Computed values

Q: What does DFT-HSE06 give for the (100) surface of TlBi2Cl7 (P-1) (ending in Cl over Tl (out of TlCl) and Cl, from the bulk band edges)?
A: The electron affinity (EA) is 3.7 eV.

Task: estimate the DFT-HSE06 result for the CsB3O5 (001) surface (P212121) (top layer a half layer of O, then B, a half layer of O, O, Cs, B, B, O, O, O, O, B, B, Cs, O, 2 O, B, B, 2 O and O, from the bulk band edges).
Answer: electron affinity (EA) 1.4 eV

Task: estimate the r²SCAN+U result for the Cu3Mn2F12·12H2O (101) surface (P-1) (top layer 4 H, then 2 F, from the bulk band edges).
Answer: electron affinity (EA) 4.4 eV

Q: What does DFT-HSE06 give for the Bi2B8O15 (100) surface (P-1) (top layer BiB2O7, then BO, from the bulk band edges)?
A: The electron affinity (EA) is 2.0 eV.

Task: estimate the r²SCAN+U result for the V2O3 (110) surface (Iba2) (top layer O, then VO, from the bulk band edges).
Answer: electron affinity (EA) 3.4 eV

Q: What does DFT-r2SCAN give for the Be2SeS (103) surface (I-42d) (top layer a half layer of Be, then Se, from the bulk band edges)?
A: The electron affinity (EA) is 3.2 eV.

Q: What does DFT-HSE06 give for the SrCaZnAsP (100) surface (Cmc21) (top layer SrCaZnAsP, then SrCaZnAsP, from the bulk band edges)?
A: The electron affinity (EA) is 2.6 eV.

Task: estimate the DFT-HSE06 result for the RbIn3S5 (101) surface (P2/m) (top layer a half layer of Rb, then Rb and S, from the bulk band edges).
Answer: electron affinity (EA) 2.9 eV

Q: What does DFT-HSE06 give for the Sn2TeSe6 (40-1) surface (C2/m) (top layer Se, then Sn, from the bulk band edges)?
A: The electron affinity (EA) is 5.1 eV.

Q: What does DFT-HSE06 give for the orthorhombic Sr2Ge (101) surface (Pnma) (top layer SrGe, then Sr, from the bulk band edges)?
A: The electron affinity (EA) is 2.2 eV.

Q: What does r²SCAN+U give for the (101) surface of LiVO(PO4) (Pnma) (ending in O over half a plane of Li and VO2, from the bulk band edges)?
A: The electron affinity (EA) is 4.2 eV.

Q: What does DFT-HSE06 give for the Co2(OH)3Cl (110) surface (C2/m) (top layer a half layer of Co, then H, from the bulk band edges)?
A: The electron affinity (EA) is 2.8 eV.

Q: What does DFT-r2SCAN give for the brookite TiO2 (021) surface (top layer 2 O, then Ti2O, from the bulk band edges)?
A: The electron affinity (EA) is 4.9 eV.
Measurements on TiO2 (phase not stated) find an electron affinity of 4.1 eV (from conduction band minimum versus vacuum).

Q: What does DFT-r2SCAN give for the Zn2SnSiAs4 (110) surface (I-42m) (top layer a half layer of Zn, then As, from the bulk band edges)?
A: The electron affinity (EA) is 4.3 eV.

Task: estimate the r²SCAN+rVV10 result for the Tl4Nb2S11 (110) surface (P-1) (top layer TlS3, then Tl, from the bulk band edges).
Answer: electron affinity (EA) 3.8 eV

Task: estimate the DFT-HSE06 result for the Al2V4O9 (100) surface (C2/c) (top layer O, then V2O2, from the bulk band edges).
Answer: electron affinity (EA) 4.3 eV